Computed values

formula & symmetry & functional & heat of formation [eV/atom] & experimental value \\
\hline
monoclinic PdCoCrSrP3 & #13 & r2SCAN meta-GGA & -0.72 & - \\
tetragonal manganese molybdate (MnMoO4) & #109 & r²SCAN+U & -1.98 & MnMoO4 (C2/m): formation enthalpy -284.8 kcal/mol, or -2.058 eV/atom (298 K, solution calorimetry) \\
orthorhombic lithium indium diselenide (LiInSe2) & #26 & r2SCAN meta-GGA & -1.05 & - \\
trigonal Au2Sr3O4 & #164 & r2SCAN meta-GGA & -1.96 & - \\
orthorhombic RbBC8 & #40 & r²SCAN+rVV10 & -0.10 & - \\
monoclinic Ru3O4 & #12 & r2SCAN meta-GGA & -0.70 & - \\
trigonal IrSnTeSe6 & #162 & r²SCAN+rVV10 & -0.29 & - \\
Sc2SnS4 & Cmc21 & r²SCAN+rVV10 & -1.71 & - \\
orthorhombic AuTe2Cl & #63 & r²SCAN+rVV10 & -0.35 & - \\
monoclinic Ti2Zn2O5 & #12 & r²SCAN+U & -2.49 & - \\
Zn2PdIrS5 & P21 & r²SCAN+rVV10 & -0.62 & - \\
trigonal GaInO & #156 & r2SCAN meta-GGA & -0.86 & - \\
rhombohedral In2Sc3N5 & #166 & r2SCAN meta-GGA & -1.19 & - \\
monoclinic Co2O5P & #15 & r²SCAN+U & -1.83 & - \\
TaMoFe4Al2 & P4/mmm & r2SCAN meta-GGA & -0.19 & - \\
orthorhombic Ni3Mn2Si3 & #62 & r2SCAN meta-GGA & -0.40 & - \\
trigonal V2MgO3 & #164 & r²SCAN+U & -2.43 & - \\
orthorhombic metaboric acid (HBO2) & #19 & r²SCAN+rVV10 & -1.98 & HBO2 (phase not stated): formation enthalpy -794.25 kJ/mol (298.15 K) \\
tetragonal Ru2VB & #82 & r2SCAN meta-GGA & -0.32 & - \\
Ni3ZrO5 & P21/c & r²SCAN+U & -2.06 & - \\
SnSiF & P-1 & r²SCAN+rVV10 & -1.32 & - \\
monoclinic Fe2Cu20O13 & #5 & r²SCAN+U & -0.70 & - \\
rhombohedral cobalt arsenate (Co3(AsO4)2) & #166 & r²SCAN+U & -1.41 & Co3(AsO4)2 (phase not stated): formation enthalpy -1864.3 kJ/mol (298.15 K) \\
triclinic CrBF6 & #2 & r²SCAN+U & -3.01 & - \\
tetragonal ScCu2O4 & #88 & r2SCAN meta-GGA & -1.82 & - \\
AgCuSF6 & P21 & r²SCAN+rVV10 & -1.60 & - \\
cubic Bi4SnCa4 & #218 & r2SCAN meta-GGA & -0.76 & - \\
triclinic copper metaborate (CuB2O4) & #2 & r²SCAN+U & -2.10 & - \\
tetragonal Fe2NiPb2Ba2O8 & #139 & r²SCAN+U+rVV10 & -1.86 & - \\
triclinic ScPmSiO5 & #2 & r2SCAN meta-GGA & -3.57 & - \\
monoclinic AlGaCo & #9 & r2SCAN meta-GGA & -0.20 & - \\
rhombohedral CuNi3Co3 & #166 & r2SCAN meta-GGA & 0.05 & - \\